Calculations on amorphous indium titanium oxide (In:Ti = 5:1 in atomic ratio) with interstitial hydrogen (sample-averaged) with HSE06 (relaxed in HSE06) (remark: a learned potential made the glass; the activation energy is too high, to judge by measurements on In-Ga-Zn oxides) yield a minimax barrier for long-range diffusion starting at the lowest-energy site, charge state +1 of 1.37 eV.

Calculations on interstitial H in amorphous In-Al-Zn oxide (In:Al:Zn = 3:1:2) (154-atom sample no. 2) with DD-PBE0 (remark: a learned potential made the glass; the activation energy is too high, to judge by measurements on In-Ga-Zn oxides) yield a minimax barrier for long-range diffusion starting at the lowest-energy site, charge state +1 of 1.49 eV.

Calculations on oxygen vacancy in amorphous In–Ga–Zn–O (In:Ga:Zn = 4:1:1) (174-atom model no. 3) with HSE (remark: a learned potential made the glass; not checked against measurements) yield a minimax barrier for long-range diffusion starting at the lowest-energy site, charge state +2 of 1.14 eV.

Calculations on amorphous indium germanium oxide (In:Ge = 5:1 in atomic ratio) with interstitial hydrogen (sample-averaged) with HSE (remark: a learned potential made the glass; the activation energy is too high, to judge by measurements on In-Ga-Zn oxides) yield a minimax barrier for long-range diffusion starting at the lowest-energy site, charge state +1 of 1.19 eV.

With r²SCAN, we obtain for amorphous indium silicon oxide (In:Si = 5:1 in atomic ratio) with interstitial hydrogen (155-atom model no. 3) (remark: a learned potential made the glass; the activation energy is too high, to judge by measurements on In-Ga-Zn oxides) a minimax barrier for long-range diffusion starting at the lowest-energy site, charge state +1 of 1.53 eV.

Calculations on amorphous tin zinc oxide (Sn:Zn = 1:2 in atomic ratio) with interstitial hydrogen (154-atom model no. 6) with r²SCAN (remark: a learned potential made the glass; the activation energy is too high, to judge by measurements on In-Ga-Zn oxides) yield a minimax barrier for long-range diffusion starting at the lowest-energy site, charge state +1 of 1.23 eV.

With HSE, we obtain for amorphous indium tungsten oxide (In:W = 5:1 in atomic ratio) with interstitial hydrogen (165-atom model no. 4) (remark: a learned potential made the glass; the activation energy is too high, to judge by measurements on In-Ga-Zn oxides) a minimax barrier for long-range diffusion starting at the lowest-energy site, charge state +1 of 1.35 eV.

With HSE, we obtain for interstitial H in amorphous In-Ga-Zn oxide (In:Ga:Zn = 5:1:6) (162-atom sample no. 6) (remark: a learned potential made the glass; the activation energy is too high, to judge by measurements) a minimax barrier for long-range diffusion starting at the lowest-energy site, charge state +1 of 1.01 eV.